DFT results

* gas-phase dissociative electron attachment e⁻ + InH2(iPr) → InH2⁻ + iPr: CCSD(T)//ωB97X-D3(BJ) (remark: not checked against measurements) Eth (thermochemical, 0 K) 0.95 eV
* dissociative electron attachment to gas-phase RhI3 yielding I⁻ and RhI2: r2SCAN-D4//ωB97X-D3(BJ) (remark: not checked against measurements; the double hybrid and the other functionals disagree; a ground state's spin is unsure) Eth (thermochemical, 0 K) -1.31 eV
* dissociative electron attachment to gas-phase IrO2(OH)2 yielding O⁻ and IrO(OH)2: ωB97M-V//ωB97X-D3(BJ) (remark: not checked against measurements; unsure, as CCSD(T) disagrees) Eth (thermochemical, 0 K) 1.47 eV
* gas-phase ion-pair formation e⁻ + Hacnac → acnac⁺ (rearranged) + H⁻ + e⁻, parent molecule: 4-methylamino-3-penten-2-one, acnac: the neutral radical of the 4-methylamino-3-penten-2-onato ligand: ωB97M-V//ωB97X-D3(BJ) (remark: not checked against measurements) Eth (thermochemical, 0 K) 9.31 eV